Calculated properties

We ran r²SCAN on a (100)-oriented surface of La3Sc5O12 (No. 230) and found that its E_surf is 1.31 J/m². When a (310)-oriented surface of Ti4TaN4 (No. 87) is calculated with DFT-LDA, the E_surf is 2.04 J/m². We ran r²SCAN on the (310) surface of RbLaSiS4 (Pnma) and found that its E_surf is 0.29 J/m². When a (100)-oriented surface of ScTi2N2 (No. 12) is calculated with r²SCAN, the E_surf is 1.68 J/m². When a (311)-oriented surface of BaLaGa3O7 (No. 35) is calculated with r²SCAN, the E_surf is 1.09 J/m². When a (331)-oriented surface of Sc2OsPt (No. 225) is calculated with r²SCAN, the E_surf is 2.13 J/m². When a (100)-oriented surface of gudmundite (FeSbS) (spin-restricted) is calculated with r2SCAN+rVV10, the E_surf is 1.33 J/m². When the (10-17) surface of SnGe4Te4Se (R3m) is calculated with r2SCAN+rVV10, the E_surf is 0.42 J/m². We ran r²SCAN on a (100)-oriented surface of Fe5Ga2Si (No. 139) and found that its E_surf is 1.73 J/m². We ran r²SCAN on a (001)-oriented surface of Ca3PdP2 (No. 62) and found that its E_surf is 1.01 J/m². When a (0001)-oriented surface of Ti2ZnN MAX phase is calculated with GGA-PBEsol, the E_surf is 1.95 J/m². We ran r²SCAN on a (101)-oriented surface of gallium arsenate (No. 20) and found that its E_surf is 0.82 J/m².